Calculated properties

bare Ir(111), surface Ir atom (bonded to 9 Ir, and to 2 C of the adsorbate; 0.2 Å above the adsorbate-free surface's top heavy atom) beside intact adsorbed acetylacetone (enol), coverage 0.98 per nm²
functional: r2SCAN+rVV10
shortest bond length Ir-Ir: 2.67 Å
longest bond length Ir-Ir: 2.87 Å
bond length Ir-C (to the adsorbate): 2.17 Å